Calculated properties

When Ba<sub>3</sub>OS<sub>2</sub> in P-3m1 is calculated with MS0, the hole mass (harmonic mean over directions) is 0.730 m_e.